| Formula | Symmetry | Theory | Result |
|---|---|---|---|
| Fe6SiB2 | Immm | r²SCAN | plasma frequency 3.39 eV; rms Fermi velocity 2.67 ×10⁵ m/s; resistivity times mean free path 14.2 ×10⁻¹⁶ Ω m²; lowest plasma frequency 3.12 eV; highest plasma frequency 3.75 eV; resistivity times mean free path along best axis 12.1 ×10⁻¹⁶ Ω m² |
| Co3FeS8 | R-3 | r²SCAN | plasma frequency 1.97 eV; rms Fermi velocity 2.61 ×10⁵ m/s; resistivity times mean free path 36.1 ×10⁻¹⁶ Ω m²; lowest plasma frequency 1.95 eV; highest plasma frequency 2.01 eV; resistivity times mean free path along best axis 33.9 ×10⁻¹⁶ Ω m² |
| La12CuIn3 | P4/mmm | r²SCAN | plasma frequency 2.79 eV; rms Fermi velocity 2.89 ×10⁵ m/s; resistivity times mean free path 20.5 ×10⁻¹⁶ Ω m²; lowest plasma frequency 2.45 eV; highest plasma frequency 2.95 eV; resistivity times mean free path along best axis 18.4 ×10⁻¹⁶ Ω m² |
| SrZn2InAl | I4mm | r²SCAN | plasma frequency 5.91 eV; rms Fermi velocity 9.38 ×10⁵ m/s; resistivity times mean free path 13.5 ×10⁻¹⁶ Ω m²; lowest plasma frequency 5.73 eV; highest plasma frequency 6.23 eV; resistivity times mean free path along best axis 13.0 ×10⁻¹⁶ Ω m² |
| La3MgAg4 | P4/mmm | r²SCAN | plasma frequency 3.33 eV; rms Fermi velocity 3.39 ×10⁵ m/s; resistivity times mean free path 16.6 ×10⁻¹⁶ Ω m²; lowest plasma frequency 3.20 eV; highest plasma frequency 3.40 eV; resistivity times mean free path along best axis 16.3 ×10⁻¹⁶ Ω m² |
| MnPd5S | P4/mmm | r²SCAN | plasma frequency 3.07 eV; rms Fermi velocity 3.72 ×10⁵ m/s; resistivity times mean free path 22.9 ×10⁻¹⁶ Ω m²; lowest plasma frequency 2.83 eV; highest plasma frequency 3.49 eV; resistivity times mean free path along best axis 22.7 ×10⁻¹⁶ Ω m² |
| EuAu5 | P6/mmm | r²SCAN | plasma frequency 5.76 eV; rms Fermi velocity 8.39 ×10⁵ m/s; resistivity times mean free path 13.5 ×10⁻¹⁶ Ω m²; lowest plasma frequency 4.67 eV; highest plasma frequency 7.48 eV; resistivity times mean free path along best axis 8.44 ×10⁻¹⁶ Ω m² |
| Sr4In3Sn | Pmm2 | r²SCAN | plasma frequency 1.34 eV; rms Fermi velocity 2.95 ×10⁵ m/s; resistivity times mean free path 95.1 ×10⁻¹⁶ Ω m²; lowest plasma frequency 0.67 eV; highest plasma frequency 2.02 eV; resistivity times mean free path along best axis 49.4 ×10⁻¹⁶ Ω m² |
| YCo2Ga | Pmma | r²SCAN | plasma frequency 2.60 eV; rms Fermi velocity 2.66 ×10⁵ m/s; resistivity times mean free path 20.8 ×10⁻¹⁶ Ω m²; lowest plasma frequency 1.31 eV; highest plasma frequency 3.17 eV; resistivity times mean free path along best axis 13.9 ×10⁻¹⁶ Ω m² |
| LaTiTaGe2 | I-4m2 | r²SCAN | plasma frequency 3.37 eV; rms Fermi velocity 3.79 ×10⁵ m/s; resistivity times mean free path 16.9 ×10⁻¹⁶ Ω m²; lowest plasma frequency 2.92 eV; highest plasma frequency 3.57 eV; resistivity times mean free path along best axis 15.2 ×10⁻¹⁶ Ω m² |
| RhGa6 | C2/c | r²SCAN | plasma frequency 4.93 eV; rms Fermi velocity 6.79 ×10⁵ m/s; resistivity times mean free path 15.1 ×10⁻¹⁶ Ω m²; lowest plasma frequency 4.23 eV; highest plasma frequency 5.41 eV; resistivity times mean free path along best axis 13.0 ×10⁻¹⁶ Ω m² |
| Sc5SbTe5 | C2/m | r2SCAN+rVV10 | plasma frequency 3.08 eV; rms Fermi velocity 4.96 ×10⁵ m/s; resistivity times mean free path 26.9 ×10⁻¹⁶ Ω m²; lowest plasma frequency 2.71 eV; highest plasma frequency 3.33 eV; resistivity times mean free path along best axis 23.7 ×10⁻¹⁶ Ω m² |
| BaMg4Al | Pmma | r²SCAN | plasma frequency 2.87 eV; rms Fermi velocity 4.83 ×10⁵ m/s; resistivity times mean free path 31.9 ×10⁻¹⁶ Ω m²; lowest plasma frequency 2.19 eV; highest plasma frequency 3.24 eV; resistivity times mean free path along best axis 26.7 ×10⁻¹⁶ Ω m² |
| CoNiRh | P2_1/m | r²SCAN | plasma frequency 5.42 eV; rms Fermi velocity 3.76 ×10⁵ m/s; resistivity times mean free path 7.64 ×10⁻¹⁶ Ω m²; lowest plasma frequency 4.59 eV; highest plasma frequency 6.31 eV; resistivity times mean free path along best axis 5.43 ×10⁻¹⁶ Ω m² |
| Hf2CrFe3 | R-3m | r²SCAN | plasma frequency 2.42 eV; rms Fermi velocity 2.05 ×10⁵ m/s; resistivity times mean free path 18.9 ×10⁻¹⁶ Ω m²; lowest plasma frequency 1.65 eV; highest plasma frequency 2.73 eV; resistivity times mean free path along best axis 15.4 ×10⁻¹⁶ Ω m² |
| CuAu8In2 | C2/m | r²SCAN | plasma frequency 6.99 eV; rms Fermi velocity 11.2 ×10⁵ m/s; resistivity times mean free path 11.9 ×10⁻¹⁶ Ω m²; lowest plasma frequency 6.34 eV; highest plasma frequency 7.80 eV; resistivity times mean free path along best axis 9.77 ×10⁻¹⁶ Ω m² |
| NbVMn | Imma | r²SCAN | plasma frequency 2.48 eV; rms Fermi velocity 2.45 ×10⁵ m/s; resistivity times mean free path 20.7 ×10⁻¹⁶ Ω m²; lowest plasma frequency 2.20 eV; highest plasma frequency 2.66 eV; resistivity times mean free path along best axis 18.6 ×10⁻¹⁶ Ω m² |
| Ba8PdN2 | C2/m | r2SCAN+rVV10 | plasma frequency 1.27 eV; rms Fermi velocity 2.62 ×10⁵ m/s; resistivity times mean free path 87.6 ×10⁻¹⁶ Ω m²; lowest plasma frequency 0.95 eV; highest plasma frequency 1.63 eV; resistivity times mean free path along best axis 58.7 ×10⁻¹⁶ Ω m² |
| PdCuAg2 | Pmma | r²SCAN | plasma frequency 6.82 eV; rms Fermi velocity 9.95 ×10⁵ m/s; resistivity times mean free path 10.9 ×10⁻¹⁶ Ω m²; lowest plasma frequency 6.55 eV; highest plasma frequency 7.21 eV; resistivity times mean free path along best axis 10.1 ×10⁻¹⁶ Ω m² |
| Ca8Pd5Au | I-4 | r²SCAN | plasma frequency 2.97 eV; rms Fermi velocity 4.48 ×10⁵ m/s; resistivity times mean free path 26.7 ×10⁻¹⁶ Ω m² |
| Ca3PtSn3Bi2 | P-62m | r2SCAN+rVV10 | plasma frequency 3.86 eV; rms Fermi velocity 6.39 ×10⁵ m/s; resistivity times mean free path 22.7 ×10⁻¹⁶ Ω m²; lowest plasma frequency 3.08 eV; highest plasma frequency 4.20 eV; resistivity times mean free path along best axis 19.9 ×10⁻¹⁶ Ω m² |
| Y2Pd4Ga3Al | P-4m2 | r²SCAN | plasma frequency 4.53 eV; rms Fermi velocity 5.01 ×10⁵ m/s; resistivity times mean free path 12.8 ×10⁻¹⁶ Ω m²; lowest plasma frequency 3.12 eV; highest plasma frequency 5.09 eV; resistivity times mean free path along best axis 9.93 ×10⁻¹⁶ Ω m² |
| CaMg4Ag5 | P4/mmm | r²SCAN | plasma frequency 6.97 eV; rms Fermi velocity 10.2 ×10⁵ m/s; resistivity times mean free path 11.0 ×10⁻¹⁶ Ω m²; lowest plasma frequency 6.47 eV; highest plasma frequency 7.21 eV; resistivity times mean free path along best axis 10.3 ×10⁻¹⁶ Ω m² |
| ZrTiMoRh | P4mm | r²SCAN | plasma frequency 4.45 eV; rms Fermi velocity 3.82 ×10⁵ m/s; resistivity times mean free path 10.9 ×10⁻¹⁶ Ω m²; lowest plasma frequency 4.16 eV; highest plasma frequency 4.59 eV; resistivity times mean free path along best axis 10.0 ×10⁻¹⁶ Ω m² |
| ZrCo2Ga3 | Cmcm | r²SCAN | plasma frequency 2.44 eV; rms Fermi velocity 2.64 ×10⁵ m/s; resistivity times mean free path 23.9 ×10⁻¹⁶ Ω m²; lowest plasma frequency 2.29 eV; highest plasma frequency 2.58 eV; resistivity times mean free path along best axis 20.8 ×10⁻¹⁶ Ω m² |
| Zr3WMn8 | P1 | r²SCAN | plasma frequency 1.40 eV; rms Fermi velocity 1.15 ×10⁵ m/s; resistivity times mean free path 31.1 ×10⁻¹⁶ Ω m²; lowest plasma frequency 1.27 eV; highest plasma frequency 1.59 eV; resistivity times mean free path along best axis 25.2 ×10⁻¹⁶ Ω m² |
| LaMgZn4 | P6/mmm | r²SCAN | plasma frequency 4.71 eV; rms Fermi velocity 5.40 ×10⁵ m/s; resistivity times mean free path 13.4 ×10⁻¹⁶ Ω m²; lowest plasma frequency 3.61 eV; highest plasma frequency 5.17 eV; resistivity times mean free path along best axis 11.5 ×10⁻¹⁶ Ω m² |
| Sr3Ga2Si2 | Immm | r²SCAN | plasma frequency 2.48 eV; rms Fermi velocity 4.77 ×10⁵ m/s; resistivity times mean free path 40.0 ×10⁻¹⁶ Ω m²; lowest plasma frequency 1.00 eV; highest plasma frequency 3.22 eV; resistivity times mean free path along best axis 23.2 ×10⁻¹⁶ Ω m² |
| CaY2Rh3 | P4/mmm | r²SCAN | plasma frequency 5.51 eV; rms Fermi velocity 7.97 ×10⁵ m/s; resistivity times mean free path 13.5 ×10⁻¹⁶ Ω m²; lowest plasma frequency 5.42 eV; highest plasma frequency 5.67 eV; resistivity times mean free path along best axis 13.3 ×10⁻¹⁶ Ω m² |
| TiRh5In4 | P4/mmm | r²SCAN | plasma frequency 3.54 eV; rms Fermi velocity 3.98 ×10⁵ m/s; resistivity times mean free path 17.6 ×10⁻¹⁶ Ω m²; lowest plasma frequency 3.19 eV; highest plasma frequency 4.16 eV; resistivity times mean free path along best axis 13.7 ×10⁻¹⁶ Ω m² |
| La6ZnSb2 | P-62m | r2SCAN+rVV10 | plasma frequency 1.74 eV; rms Fermi velocity 2.61 ×10⁵ m/s; resistivity times mean free path 45.7 ×10⁻¹⁶ Ω m²; lowest plasma frequency 1.42 eV; highest plasma frequency 2.26 eV; resistivity times mean free path along best axis 28.8 ×10⁻¹⁶ Ω m² |
| BaMg2PtGa | P4/mmm | r²SCAN | plasma frequency 2.51 eV; rms Fermi velocity 4.68 ×10⁵ m/s; resistivity times mean free path 42.1 ×10⁻¹⁶ Ω m²; lowest plasma frequency 2.50 eV; highest plasma frequency 2.53 eV; resistivity times mean free path along best axis 36.9 ×10⁻¹⁶ Ω m² |